Calculated properties

V_Ga in monoclinic ordered Ga0.75Al0.25N in #8 (2a site, fractional coordinates 0.25, 0, 0.58, growth limit where the defect forms most readily) was studied in r2SCAN with HSE06 band edges, where its formation energy with Fermi level at valence band top (charge +3) equals 5.18 eV, its formation energy with Fermi level at valence band top (charge +2) equals 6.09 eV, its formation energy with Fermi level at valence band top (charge 0) equals 7.10 eV, its formation energy with Fermi level at valence band top (charge -1) equals 8.70 eV, its formation energy with Fermi level at valence band top (charge -2) equals 10.77 eV and its formation energy with Fermi level at valence band top (charge -3) equals 13.55 eV.
A (100)-oriented surface of cubic YbRh in #221 (outermost layer a half-occupied layer of Rh, subsurface Yb) was studied in r2SCAN, where its surface energy equals 1.85 J/m².
Within r2SCAN, the C_B-H_i complex in c-boron nitride is found to have a transition level above valence band (+2/+1) of 0.83 eV, a transition level above valence band (+1/0) of 2.09 eV and a transition level above valence band (0/-2) of 4.97 eV.
H_i in monoclinic LaCuTeS in #14 was studied in r2SCAN with HSE06 band edges, where its zero phonon line (hole capture at charge -1) equals 0.62 eV, its relaxation energy (hole capture at charge -1) equals 0.24 eV, its mean phonon energy (hole capture at charge -1) equals 48 meV, its classical barrier to nonradiative capture (hole capture at charge -1) equals 0.16 eV, its emission peak if radiative (hole capture at charge -1) equals 0.39 eV and its emission width at 300 K (hole capture at charge -1) equals 0.29 eV.